Simulation summary

We ran DFT (r2SCAN) on americium fluoride (AmF2) (Pnma, orthorhombic) and found that its enthalpy of formation is -3.77 eV atom⁻¹. When titanium indium gallium boride (Ti7In2Ga2B8) (P-3m1, trigonal) is calculated with DFT (r2SCAN), the enthalpy of formation is -0.81 eV atom⁻¹.